With DFT-PBE, we obtain for WGeSi [I4mm] a unit-cell parameter a of 3.286 Å, a c of 8.081 Å, a density of 10.83 g/cm^3, an average nearest-neighbor distance of 2.648 Å, a distance from germanium to the closest atom in its first coordination shell of 2.646 Å and a largest Ge–ligand distance in the first coordination shell of 2.710 Å.

With DFT-PBE, we obtain for Ru2GeSi [P21] a unit-cell parameter a of 4.807 Å, a lattice parameter b of 4.817 Å, a c of 4.826 Å, a density of 9.003 g/cm^3, an average nearest-neighbor distance of 2.428 Å and a lattice angle β of the conventional cell of 91.06 °.

Calculations on GeSb2SeTe3 [Cm] ((010) in-plane biaxial strain of -2%) with rev-vdW-DF2 yield a unit-cell parameter a of 26.74 Å, a lattice parameter b of 4.267 Å, a c of 7.150 Å, a density of 6.354 g/cm^3, an average nearest-neighbor distance of 2.888 Å and a distance from tellurium to the closest atom in its first coordination shell of 2.833 Å.

With PBE+D3(BJ), we obtain for ordered W0.75Mo0.25Se2 [Imm2] ((010) in-plane biaxial strain of -1%) a unit-cell parameter a of 3.248 Å, a lattice parameter b of 25.64 Å, a c of 5.625 Å, a density of 9.068 g/cm^3, an average nearest-neighbor distance of 2.528 Å and a distance from tungsten to the closest atom in its first coordination shell of 2.524 Å.

With DFT-PBE, we obtain for SrCaTi2O6 [I-42m] a unit-cell parameter a of 5.474 Å, a c of 7.882 Å, a density of 4.492 g/cm^3 and an average nearest-neighbor distance of 2.081 Å.

Calculations on RuFeCr2N [P4/mmm] (at 3 GPa) with DFT-PBEsol yield a unit-cell parameter a of 3.753 Å, a c of 3.658 Å, a density of 8.859 g/cm^3, an average nearest-neighbor distance of 2.006 Å, a distance from nitrogen to the closest atom in its first coordination shell of 1.829 Å and a largest N–ligand distance in the first coordination shell of 1.877 Å.

With PBE+D3(BJ), we obtain for MoSeTe [P-6m2] ((0001) in-plane biaxial strain of -1.5%) a unit-cell parameter a of 3.333 Å, a c of 13.29 Å, a density of 7.856 g/cm^3, an average nearest-neighbor distance of 2.616 Å, a distance from selenium to the closest atom in its first coordination shell of 2.539 Å and a largest Se–ligand distance in the first coordination shell of 2.539 Å.

With DFT-PBEsol, we obtain for ordered In0.5Ga0.5Sb [P3m1] (at 6 GPa) a unit-cell parameter a of 4.294 Å, a c of 7.137 Å, a density of 6.237 g/cm^3, an average nearest-neighbor distance of 2.609 Å, a distance from antimony to the closest atom in its first coordination shell of 2.571 Å and a largest Sb–ligand distance in the first coordination shell of 2.725 Å.